Li$_2$SbAs [#19] by HSE → theoretical band gap 1.08 eV
AuSCl [#14] by HSE → theoretical band gap 1.99 eV
Hg$_2$Sn$_3$F$_{14}$ [#87] by HSE → theoretical band gap 3.06 eV
roquesite (copper indium disulfide) by HSE → theoretical band gap 1.20 eV [experimental value: band gap = 1.55 eV (chalcopyrite)]
Ba2ScVO6 [Fm-3m] by HSE → theoretical band gap 2.70 eV
ZrBr2Cl2 [P2/c] by HSE06+D3 → theoretical band gap 4.11 eV
stannous selenide (SnSe) [#40] by r²SCAN → theoretical band gap 0.59 eV [experimental value: SnSe (orthorhombic, Pnma): band gap = 0.9 eV]
Ba2SnTeO6 [Fm-3m] by HSE → theoretical band gap 1.45 eV
tetragonal lead(II) titanate by DD-r2SCANH with spin-orbit coupling → theoretical band gap 3.39 eV
nickel diarsenide (NiAs$_2$) [#15] by HSE → theoretical band gap 1.17 eV [experimental value: NiAs2 (β, rammelsbergite, marcasite type, Pnnm): band gap = 0.05 eV (ceramic, thermal gap, approximate, from data at 400-500 K, resistivity vs temperature)]
BaCdSb$_2$ [#44] by HSE06+D3 → theoretical band gap 0.43 eV
Bi$_2$ICl [#12] by HSE → theoretical band gap 1.00 eV
bismuth orthoniobate (BiNbO$_4$) [#36] by HSE → theoretical band gap 3.74 eV [experimental value: BiNbO4 (phase not stated): band gap = 2.6 eV]
Sr$_4$Bi$_2$O [#107] by r2SCAN+rVV10 → theoretical band gap 1.23 eV
CaMg2AsN [P4/mmm] by DD-r2SCANH with spin-orbit coupling → theoretical band gap 0.76 eV
MnGe3Te4 [P3m1] by HSE → theoretical band gap 0.58 eV